Simulation summary

According to r²SCAN+rVV10, a substitutional chlorine impurity at the sulfur site (Cl_S) in 2H-tungsten disulphide has a Bader charge of the Cl atom in charge state +1 of -0.52 e, a Bader charge of the Cl atom in charge state 0 of -0.56 e and a Bader charge of the Cl atom in charge state -1 of -0.57 e.
At the DFT (r2SCAN) level, interstitial Cl in MgAl2O4 spinel in Fd-3m (remark: this charge state isn't settled) shows a Bader charge of the Cl atom in charge state +3 of 0.55 e.
At the r²SCAN+rVV10 level, Cl on N's site in h-BN in P63/mmc shows a Bader charge of the Cl atom in charge state +2 of -0.77 e, a Bader charge of the Cl atom in charge state +1 of -0.77 e, a Bader charge of the Cl atom in charge state 0 of -0.73 e and a Bader charge of the Cl atom in charge state -2 of -0.74 e.
At the hybrid DFT (HSE06) level, Cl on N's site in a stack of monoclinic ZrO2(010) between TiN(001) electrodes with 5.5 more O per nm² (in the electrode's outer plane at interface 1, at a site bonded to 5 Ti, 9.2×10¹³ per cm²) (remark: one site in one model) shows a net atomic charge of Cl from Bader analysis of -0.76 e.
According to DFT (r2SCAN), Cl on Si's site in FeSi-type RuSi in P213 has a Bader charge of the Cl atom in charge state +1 of -0.46 e and a Bader charge of the Cl atom in charge state 0 of -0.47 e.
At the DFT (r2SCAN) level, the chlorine interstitial (Cl_i) in β-moly disilicide in P6_222 (remark: may be far off, from a poor partition) shows a Bader charge of the Cl atom in charge state +1 of -1.28 e and a Bader charge of the Cl atom in charge state -1 of -1.21 e.
According to DFT (r2SCAN), the chlorine interstitial (Cl_i) in tetragonal lead titanium oxide in P4mm (remark: the guest may have taken a host atom's site) has a Bader charge of the Cl atom in charge state +1 of -0.67 e and a Bader charge of the Cl atom in charge state -1 of -0.68 e.
At the hybrid DFT (HSE06) level, Cl on C's site in a stack of monoclinic HfO2(001) between Ti3AlC(001) electrodes (0.8 Å inside the electrode from interface 1, at a site bonded to 6 Ti, 7.5×10¹³ per cm²) (remark: one site in one model; the defect moves or rebonds away from this site; run without spin) shows a net atomic charge of Cl from Bader analysis of -1.23 e.
At the DFT (r2SCAN) level, the chlorine interstitial (Cl_i) in zinc-blende aluminium phosphide shows a Bader charge of the Cl atom in charge state +1 of -0.75 e and a Bader charge of the Cl atom in charge state -1 of -1.04 e.
According to DFT (r2SCAN), interstitial Cl in wurtzite InN in P63mc has a Bader charge of the Cl atom in charge state +1 of -0.25 e.
According to DFT (r2SCAN), the chlorine interstitial (Cl_i) in rock-salt magnesia (remark: the guest may have taken a host atom's site; this charge state isn't settled) has a Bader charge of the Cl atom in charge state +2 of -0.94 e.
At the DFT (r2SCAN) level, a substitutional chlorine impurity at the oxygen site (Cl_O) in ferroelectric LN shows a Bader charge of the Cl atom in charge state +1 of -0.69 e.
At the DFT (r2SCAN) level, a substitutional chlorine impurity at the oxygen site (Cl_O) in rhombohedral lanthanum aluminum oxide shows a Bader charge of the Cl atom in charge state +1 of -0.84 e.
At the DFT (r2SCAN) level, the chlorine interstitial (Cl_i) in Al7BN8 in Cm (an ordered alloy) shows a Bader charge of the Cl atom in charge state -1 of -0.99 e.
According to r²SCAN+rVV10, a substitutional chlorine impurity (Cl_Te) in tellurium-I has a Bader charge of the Cl atom in charge state +1 of -0.57 e, a Bader charge of the Cl atom in charge state 0 of -0.57 e and a Bader charge of the Cl atom in charge state -1 of -0.58 e.
At the DFT (r2SCAN) level, a substitutional chlorine impurity at the fluorine site (Cl_F) in α-aluminum trifluoride shows a Bader charge of the Cl atom in charge state +2 of 0.33 e, a Bader charge of the Cl atom in charge state +1 of -0.14 e and a Bader charge of the Cl atom in charge state 0 of -0.80 e.